Calculated properties

Calculations on an In atom (bonded to 6 O; 3.78 Å from the defect) at an O vacancy with one H 3.2 Å away (charge -1; as H on metal; the missing O was bonded to 4 In; the metals nearest to the vacant site are In at 1.8 Å, In at 1.8 Å, In at 2.4 Å, In at 3.8 Å and In at 3.8 Å) in In-Ga-O in the amorphous phase (In:Ga at. ratio 3:1) with r2SCAN (remark: not checked against measurements; a learned potential made the glass; metals trap two of the electrons, and in HSE06 such forms are almost never as stable as charge +1; without the cell's charged background, about 0.2 eV higher per unit of positive charge; with the core hole its sign may differ) yield an initial-state In 1s core-level binding energy shift relative to the In average in the defect-free film of -0.20 eV and an In 1s BE shift (initial state only, same atom, defective minus pristine) of -0.06 eV.

Calculations on a C atom (in C6H18N3Ti; bonded to 3 H and N; one of 6 alike) of the adsorbed product of the step O-H* + Ti(NMe2)4 → O-Ti(NMe2)3* + HNMe2 on hydroxylated bixbyite In2O3(111) substrate with 3.4 × 10¹⁴ bridging OH groups/cm² (surface coverage 0.56 nm⁻²) with r2SCAN on r2SCAN+rVV10 geometries (remark: the product may have lower forms) yield a Bader atomic charge q(C) in the electronic ground state of 0.29 e, a Bader atomic charge q(C) in the core-hole final state, hole charge counted of -0.81 e, an increase in the adsorbate's Bader electron population with the core hole (an overestimate of the charge transfer) of 0.18 and a highest minus lowest initial-state C 1s core-level shift (CLS) among like atoms of 0.60 eV.

Calculations on Se-doped BAs (F-43m, 3.12% of As sites substituted, 1.1×10²¹ cm⁻³) (periodic neutral impurities, r2SCAN lattice of the undoped host, spin-orbit coupling neglected) with TASK on r2SCAN geometries (remark: not checked against measurements) yield a M_rms·V_cell for dopant scattering of electrons (q = 0.66 Å⁻¹, states 0.01 eV from E_c) of 6 eV Å³.

Calculations on the reaction CoCp2(g) + CH3CH(CH3)OH(g) → Co(s) + 2 CpH(g) + CH3C(CH3)O(g) with r2SCAN+rVV10//rev-vdW-DF2 (remark: this method missed its lab check, putting depositions too far uphill) yield a reaction energy (electronic) of 0.58 eV, a free energy change of the reaction at 200 °C, 1 bar of each gas of -0.34 eV, a free energy change of the reaction at 300 °C, 1 bar of each gas of -0.52 eV and a free energy change of the reaction at 400 °C, 1 bar of each gas of -0.68 eV.

Calculations on ruthenium dioxide(100) (P42/mnm, tetragonal) (rutile phase, relaxed 1×1 slab, thickness 17.9 Å, interlayer spacing at the cut 0.50 Å, O termination on both faces, Ru at a depth of 0.95 Å from the outermost atom) with r2SCAN yield a z − z_bulk (z along the outward surface normal) of 0.01 Å, an in-plane shift Δr_∥ from the bulk lattice site of 0.06 Å, a net Bader charge of 1.76 e and a minimum Ru-O distance of 1.885 Å.

With r2SCAN+rVV10, we obtain for a short-circuited W(110)/Hf0.5Zr0.5O2(001)/W(110) capacitor with a polar Pca2_1 film (8 cation planes thick, ordered alloy, bcc W strained to fit the film, single domain, polarization counted from cubic fluorite, with Ge in place of all the outermost cations at its top interface, polarized away from the top interface, at the interface that the polarization points away from) (remark: not checked against measurements; an interface reacted; the film reconstructed here) a N_contacts/A for O(film)–W(electrode) of 22.7 per nm², a minimum d(O–W) across the interface (film O, electrode W) of 1.98 Å, a mean interfacial bond length between film O and electrode W of 2.08 Å, a N_contacts/A for Ge(film)–W(electrode) of 16.4 per nm², a minimum d(Ge–W) across the interface (film Ge, electrode W) of 2.59 Å and a mean interfacial bond length between film Ge and electrode W of 2.93 Å.

Calculations on a Ga vacancy near the interface of pseudomorphic Al0.5Ga0.5N on GaN(0001) (4.1 Å into the Al0.5Ga0.5N from interface 1, the Ga face, (0001), of GaN against Al0.5Ga0.5N, at a site bonded to 4 N) with HSE06 (remark: one site in one model; this method missed its lab check) yield a trap energy E_T − E_v in GaN band-edge reference, vertical transition 0 → -1 of 2.03 eV, a relaxation energy after the vertical transition from charge 0 to -1 of 0.65 eV, a trap energy E_T − E_v in GaN band-edge reference, vertical transition -1 → 0 of 0.81 eV, a relaxation energy after the vertical transition from charge -1 to 0 of 0.57 eV and an offset ΔQ of the potential energy minima in the configuration coordinate diagram, 0/-1 of 1.8 amu^½ Å.

Calculations on Y on La's site next to interstitial O in hexagonal La2O3 (P-3m1) (charge -1, spin 1/2, about Cs symmetry, nucleus: La with 7 O at 2.38 to 2.84 Å, 3.55 Å from the atom with the most spin, mean of 2 alike) with DD-PBE0 on HSE06 geometries (remark: this charge is never the stable one; the isotropic part lacks core polarization) yield a ¹³⁹La Fermi contact hyperfine coupling of -11.1 MHz and an anisotropic HF constant b of ¹³⁹La (defined by A∥ = a + 2b) of 1.26 MHz.

Calculations on the aqueous cleavage of the Si-O bond of SiF3-OSi(OH)3 (a cluster model of SiO2) by F⁻ (no further explicit waters, etchant at 1 mol/L, associative path) with ωB97M-V/SMD//B3LYP-D4 (remark: this method missed its lab check; no saddle was found, so a constrained structure stands in for it; in ωB97M-V/SMD it lies below a neighboring minimum, so is no barrier from that side; with so few waters the separated reactants lie too high, so the etchant seems too reactive) yield a ΔG‡(TS2) with respect to the separated reactants for Si–O bond scission at 25 °C of 25.2 kJ mol⁻¹.

Calculations on the band of the antisymmetric Al-N stretch of N bonded to three Al and Si (mixed with the Si-C stretch of CH3 bonded to Al and Si; the lower in wavenumber of 2 such; one mode per cell) at the reacting site after the step SiMe3(NMe2) → SiMe3* + NMe2* on clean AlN(10-10) (cell covering 0.9 square nanometres) with PBEsol (remark: not checked against measurements; the product may have lower forms) yield an out-of-plane IR intensity per cell of 1.4 km/mol.

With HSE06, we obtain for a Gd atom occupying an Al lattice site in GaAl3P4 (P-43m, cubic) (ordered alloy) a minimum Gd–P interatomic distance in charge state 0 of 2.67 Å and a magnitude of the Gd displacement from its lattice site for defect charge 0 of 0.03 Å.

Calculations on the aqueous oxidation of the Si-P bond of SiH2(OH)-PH2 (a cluster model of phosphorus-doped silicon) by H2O2 with NH3 (3 extra explicit H2O, preassociated etchant at 1 mol/L, multistep oxidation) with ωB97M-V/C-PCM//B3LYP-D4 (remark: this method missed its lab check) yield a G(reactant complex) − G(separated reactants) at 25 °C of 20.5 kJ mol⁻¹, a free energy of the Si–O bond-forming transition state TS1 relative to the isolated reactants at 25 °C of 52.7 kJ mol⁻¹, a ΔG(separated reactants → intermediate adduct) at 25 °C of 31.5 kJ mol⁻¹, a relative Gibbs energy of TS2 at 25 °C (forming P–O, breaking Si–P and O–O, transferring H, separated reactants = 0) of 56.4 kJ mol⁻¹ and a free energy of the product complex with respect to the isolated reactants at 25 °C of -368.2 kJ mol⁻¹.

With PW6B95-D3(BJ)//ωB97X-D3(BJ), we obtain for the complex of Co(C2H5)(CO)3 with Al(CH2CHCH2)(C2H5)2 formed when Co(CH2CHCH2)(CO)3 and Al(C2H5)3 exchange ligands in the gas phase (2S+1 = 1) (remark: not checked against measurements) a relative enthalpy ΔH at 298 K (isolated reactants taken as zero) of 16.7 kJ mol⁻¹.

With HSE06, we obtain for Al on Bi's site in BiSbTe3 (P2/m) (an ordered alloy) (remark: a further charge may be stable; this method missed its lab check) a sole stable charge state of 0.00 e.

With r2SCAN, we obtain for a F vacancy defect neighboring a La atom occupying a Ca lattice site in alpha-calcium fluoride (lowest-energy configuration for each charge state) (remark: the supercell may bias an open shell's anisotropy; not checked against measurements) a lowest principal value of the force dipole tensor at defect charge q = -1, Fermi level at the top of the valence band (positive when it dilates the crystal) of 10.1 eV, an intermediate principal value of the force dipole tensor (elastic dipole, positive for dilation of the crystal) in the -1 charge state, E_F at the valence band top of 10.1 eV and a P_1 in the -1 charge state for E_F = E_v (elastic dipole principal values ordered P_1 ≥ P_2 ≥ P_3, positive for dilatation of the crystal) of 10.7 eV.

Calculations on the reaction Te (adatom) + As (top layer) → Te (top layer) + As (adatom) (an adatom's exchange into the top layer) on unpassivated clean AlAs(110) surface (cell cross-section 1.36 nm² parallel to the surface) with r2SCAN+rVV10 (remark: not checked against measurements) yield an activation energy of 0.82 eV and a backward reaction barrier of 0.60 eV.

With r2SCAN, we obtain for interstitial H in amorphous In-Sn-Zn oxide (In:Sn:Zn = 1:1:1) (Fermi level at the conduction band minimum, against ½H2) (remark: a learned potential made the glass; not checked against measurements; some of its traps are shallow in r2SCAN, and may ionise in a larger cell) a site-to-site variation (standard deviation) of ΔH_f for the defect with charge -1 of 0.46 eV.

Calculations on thermal ALD of MoSi2 on Mo/Si-terminated tetragonal MoSi2(110) from MoBr4, then SiCl4, then H2 (doses: 10 Pa for 2 s then 100 Pa for 10 s then 100 Pa for 10 s, with 5 s purges) with a mean-field microkinetic model on RPBE//rev-vdW-DF2 (worse than guessing on published processes) (remark: this model missed its lab check; growth from the precursor alone may be false; unlimited, CVD-like growth from an endless supply of gas, off the film's composition) yield a net Mo gain per ALD cycle at a substrate temperature of 400 °C of 0.21 atoms/nm² and a net Si gain per ALD cycle at a substrate temperature of 400 °C of 0.049 atoms/nm².

With PBEsol on HSE06 geometries, we obtain for a Rh atom occupying a Hf lattice site in monoclinic hafnium oxide (charge 0, spin 1/2, about C1 symmetry, nucleus: Rh with 6 O at 1.91 to 2.17 Å, part of the defect and with the most spin) a site spin magnetisation (Voronoi-cell integration) of 0.630 electrons.

With r2SCAN, we obtain for Al occupying W sites at the coincidence-lattice interface of tetragonal WSi2(110) against Ta-terminated TaN(0001) (WC structure) (solute at the most compressed of the W sites, 0.71 nm² of interface per solute, matching 4:9 surface unit cells, rotated 0.2°, TaN at 3.1% and 2.3% strain) (remark: not checked against measurements; an idealized interface, with no sites tried inside the TaN) a segregation energy from substitutional solution in the WSi2 bulk (negative when the solute is bound) of -0.26 eV.

With TASK, we obtain for an O vacancy near the interface of amorphous SiO2 on amorphous InGaZnO4 (model 2) (0.4 Å into the amorphous SiO2 from interface 1) (remark: one site in one model; one charge is only metastable; includes a wider rearrangement of the stack; the same calculation in HSE06 missed its lab check) a trap energy E_T − E_V for the 0/-1 transition, with respect to the a-InGaZnO4 valence band of 3.72 eV and a trap energy E_T − E_V for the 0/-2 transition, with respect to the a-InGaZnO4 valence band of 3.22 eV.

With HSE06//r2SCAN+rVV10, we obtain for the removal of one surface atom as H2O(g) on hydroxylated m-ZrO2(001) (7.5 bridging OH/nm²) after adsorption of 0.9 HCl/nm² (simulation cell with a 1.07 nm² cross-section parallel to the surface) (remark: not checked against measurements; an upper bound) a removal energy at the easiest site found, with any ligands taken from the surface of 1.50 eV.

With B3LYP-D4/C-PCM, we obtain for the aqueous cleavage of the Si-N bond of SiF3-N(CH3)SiH3 (a cluster model of SiCN) by water (3 further explicit waters, in pure water, associative path) (remark: this method missed its lab check; ωB97M-V's Si-N barriers are far below those from measured etch rates) an increase in Gibbs energy at 25 °C across the pair of points setting the barrier in ωB97M-V of 43.9 kJ mol⁻¹.

With LC-ωPBE-D3(BJ)/SMD//B3LYP-D4, we obtain for the aqueous cleavage of the Si-O bond of Si(CH2CH2CF3)(CH3)2-OSiH3 (a cluster model of a silylated oxide or low-k film) by water (helped by H3PO4) (with 3 extra water molecules treated explicitly, 1 mol L⁻¹ etchant, direct pathway involving no adduct) (remark: this method missed its lab check; the change with temperature is unreliable) a log10 of the Eyring rate constant per bond (s⁻¹) at 80 °C and 1 M etchant of -4.3 and a log10 of the Eyring rate constant per bond (s⁻¹) at 160 °C and 1 M etchant of -3.2.